Calculated properties

compound & case & method & remark & result \\
\hline
beta-gallium oxide & Au on the Ga site, charge +1, spin 1/2, on the Ga site with 6 O at a mean 2.00 Å, about C1 symmetry, nucleus: Ga with 6 O at 1.91 to 2.19 Å, 3.17 Å from the atom with the most spin & hybrid DFT (HSE06) & the isotropic part lacks core polarization & gallium-69 contact hyperfine constant -21.7 MHz; dipolar hyperfine coupling T(⁶⁹Ga) (A∥ = A_iso + 2T) 0.27 MHz \\
α-PbO2-type TiO2 with 1 Dy for Ti and 1 Ta for Ti in 16 formula units & lowest arrangement found, stress-free & HSE06 on r2SCAN+rVV10 geometries & the same calculation in r2SCAN+rVV10 missed its lab check; the rutile cell can't hold a distortion that may lower it; the frozen 4f shell biases this method; these methods wrongly put other TiO2 phases below rutile; the α-PbO2-type cell's phonons weren't tested & energy relative to rutile -35.0 meV per formula unit \\
a-In-Ga-O (cation ratio In:Ga = 2:1) & In atom (with a share of the trapped electrons; neighbours O at 2.20, 2.22, 2.27, 2.30 and 2.44 Å; nearest metal Ga at 2.93 Å; 2.07 Å from the defect) at an O vacancy (charge 0; the missing O was bonded to 1 In and 2 Ga; nearest metals Ga at 1.5 Å, In at 2.1 Å, Ga at 2.1 Å, In at 3.0 Å and In at 3.5 Å) & DFT (r2SCAN) & a learned potential made the glass & excess s-electron population in the atomic sphere over that of the same atom in the absence of the defect 0.09 \\
a-Ga-Zn-O (cation ratio Ga:Zn = 1:5) & O atom (bonded to 4 Zn; 3.73 Å from the defect) at an O vacancy holding one H (charge +1; as H on metal; the missing O was bonded to 4 Zn; nearest metals Zn at 1.8 Å, Zn at 1.9 Å, Zn at 2.6 Å, Zn at 2.7 Å and Zn at 3.1 Å) & LAK on r2SCAN geometries & such values missed their lab check; a learned potential made the glass & ¹⁷O quadrupolar coupling constant C_Q -2.37 MHz \\
H_i in low-density a-InGaZnO4 (ρ = 4.75 g/cm³) & simulation cell of 168 atoms, sample ID 3 & HISS + transition-state theory with r2SCAN prefactors & a learned potential made the glass; the activation energy is too high, to judge by measurements & lg(D_0 / cm² s⁻¹), charge state +1, Arrhenius fit over 100–400 °C -1.7 \\
clean As-terminated Si(001)-(2×1) & neutral Pb atom on Si's site, 2.36 nm² supercell & r2SCAN+rVV10 & this method missed its lab check; includes a rearrangement of the surface & energy change on moving the atom from the ninth to the third layer, beneath a dimer row 0.34 eV \\
dissociation of adsorbed MoCl5 into adsorbed MoCl4 and Cl on Si-precovered Mo(321) (5.4 Si atoms per nm²) & supercell area of 1.11 nm² & harmonic transition-state theory on rev-vdW-DF2 & this method missed its lab check on clean surfaces' barriers; an adsorbed state may be short-lived; it may split as it lands; may be too fast, as any rise to the separated fragments isn't counted & log10(k_1/s⁻¹), forward step, T = 200 °C 12.2; log10(k_1/s⁻¹), forward step, T = 300 °C 12.2; log10(k_1/s⁻¹), forward step, T = 400 °C 12.3 \\
GaAs (F-43m) with P on 1.56% of the As sites (3.4×10²⁰ cm⁻³) & periodic array of neutral dopants, at the undoped r2SCAN lattice, no spin-orbit coupling & LAK on r2SCAN geometries & not checked against measurements & rms electron–impurity matrix element times supercell volume at momentum transfer 0.96 Å⁻¹, 0.43 eV from the band edge 12 eV Å³ \\